HSE06 run on gallium atom replacing molybdenum in a free-standing 2H-MoSe2 monolayer (remark: such values missed their lab check) finished: transition level above valence band (0/-1) = 1.16 eV, transition level below conduction band (0/-1) = 0.81 eV, transition level relative to the vacuum level (0/-1) = -4.56 eV
HSE06 run on diamond (C), zinc substitutional (Zn_C), net spin moment: 1 μB for charge -1, 0 μB for charge -2 finished: transition level above valence band (-1/-2) = 3.00 eV, transition level below conduction band (-1/-2) = 2.29 eV
DD-r²SCAN run on bromellite (BeO), lithium–fluorine defect pair (Li_Be–F_O), lowest-energy configuration for each charge state (remark: not checked against measurements) finished: transition level above valence band (+1/0) = 1.32 eV, pressure coefficient of the transition level's height above the valence band (+1/0) = -10 meV/GPa, pressure coefficient of the transition level's depth below the conduction band (+1/0) = 61 meV/GPa
HSE06 run on cubic SZn, gold atom occupying a zinc lattice site (Au_Zn), lowest-energy configuration for each charge state (remark: the spin is unsure; not checked against measurements) finished: transition level above valence band (+1/0) = 0.23 eV, pressure coefficient of the transition level's height above the valence band (+1/0) = -14 meV/GPa, pressure coefficient of the transition level's depth below the conduction band (+1/0) = 77 meV/GPa
DD-RSH-CAM run on Pb2ZrTiO6 in R3m, Rh on Pb's site, on the 3a site with 9 O neighbours at a mean 2.77 Å (remark: less sure for a partly filled d or f shell) finished: transition level above valence band (0/-1) = 2.36 eV, transition level below conduction band (0/-1) = 2.05 eV
DD-r²SCAN run on bixbyite In2O3 in Ia-3, As on O's site, net spin 0 μB at charge +5 and 1 μB at charge +4, in a metastable form at charge +5 (remark: it has rearranged away from the named sites; one charge is never the lowest (negative U); an unsure charge correction) finished: transition level above valence band (+5/+4) = 2.01 eV, transition level below conduction band (+5/+4) = 1.51 eV
DD-RSH-CAM run on clausthalite (PbSe), interstitial arsenic atom (As_i) (remark: a lower state may be missing; spin-orbit coupling matters here, and is left out; this method missed its lab check) finished: transition level above valence band (+1/-1) = 0.31 eV, transition level below conduction band (+1/-1) = 0.23 eV
r²SCAN+rVV10 with HSE06 band edges run on Al2SbAs in P-4m2, interstitial B, an ordered alloy (remark: a lower state may be missing; spin-orbit coupling matters here, and is left out) finished: transition level above valence band (+1/0) = 0.44 eV, transition level below conduction band (+1/0) = 0.89 eV, transition level above valence band (0/-1) = 1.18 eV, transition level below conduction band (0/-1) = 0.16 eV
HSE06 run on InGaZnO4 in P2/m, Mg on Zn's site next to N on O's site, with its cations ordered, on the O site with 2 Ga + 2 Zn neighbours at a mean 1.99 Å, net spin 1 μB at charge +2 and 0 μB at charge +1, in a metastable form at charge +1 (remark: one charge is never the lowest (negative U); the pair isn't bound at some charges) finished: transition level above valence band (+2/+1) = 1.46 eV, transition level below conduction band (+2/+1) = 1.56 eV
r²SCAN with HSE06 band edges run on Al3N4Y in Cm, No. 8, silver atom occupying an yttrium lattice site (Ag_Y), atomically ordered alloy (remark: less sure for a partly filled d or f shell; the host's gap may be too narrow) finished: transition level above valence band (+2/0) = 0.89 eV, transition level below conduction band (+2/0) = 2.82 eV, transition level above valence band (0/-1) = 1.65 eV, transition level below conduction band (0/-1) = 2.06 eV, transition level above valence band (-1/-2) = 2.35 eV, transition level below conduction band (-1/-2) = 1.36 eV
HSE06 run on ordered Ga0.75Al0.25P in P-43m, No. 215, interstitial carbon atom (C_i), atomically ordered alloy (remark: a lower state may be missing; a charge may not be stable; this method missed its lab check) finished: transition level above valence band (+2/+1) = 0.14 eV, transition level below conduction band (+2/+1) = 2.14 eV
DD-r²SCAN run on InP, vacancy–nitrogen defect pair (V_P–N_P), lowest-energy configuration for each charge state finished: transition level above valence band (+3/+1) = 0.21 eV, pressure coefficient of the transition level's height above the valence band (+3/+1) = -109 meV/GPa, pressure coefficient of the transition level's depth below the conduction band (+3/+1) = 197 meV/GPa
r²SCAN+rVV10 with spin–orbit coupling run on S on Sb's site in free-standing monolayer antimonene (buckled honeycomb) (remark: such values missed their lab check) finished: transition level above valence band (+1/0) = 0.11 eV, transition level below conduction band (+1/0) = 1.12 eV, transition level relative to the vacuum level (+1/0) = -4.69 eV, transition level above valence band (0/-1) = 1.04 eV, transition level below conduction band (0/-1) = 0.20 eV, transition level relative to the vacuum level (0/-1) = -3.77 eV
rev-vdW-DF2 run on F on Se's site in free-standing monolayer SnSe (puckered) (remark: a carrier spreads over the cell; one charge is never the lowest in HSE06 (negative U); its spin or shape changed in this method; such values missed their lab check) finished: transition level above valence band (+1/0) = 0.76 eV, transition level below conduction band (+1/0) = 0.25 eV, transition level relative to the vacuum level (+1/0) = -3.77 eV, transition level above valence band (0/-1) = 0.75 eV, transition level below conduction band (0/-1) = 0.26 eV, transition level relative to the vacuum level (0/-1) = -3.78 eV
DD-RSH-CAM run on h-BN in P63/mmc, Li on B's site finished: transition level above valence band (+1/0) = 1.22 eV, transition level below conduction band (+1/0) = 5.51 eV
HSE06 run on ordered In0.25Al0.75P in P-43m, No. 215, tungsten atom occupying an aluminum lattice site (W_Al), atomically ordered alloy (remark: spin-orbit coupling matters here, and is left out; less sure for a partly filled d or f shell; a charge may not be stable; the host's gap may be too narrow) finished: transition level above valence band (+2/+1) = 0.20 eV, transition level below conduction band (+2/+1) = 2.20 eV